r²SCAN predicts that cobalt replacing nickel in orthorhombic Ru$_{3}$NiAl$_{4}$ (Pmmm) (1 in every 4 substituted) has a cell parameter a of 2.999 angstrom, a lattice constant b of 4.144 angstrom, a unit cell dimension c of 8.303 angstrom, an average distance from the dopant site to its 14 nearest neighbors of 2.702 angstrom and a volume change per atom of -0.147 %.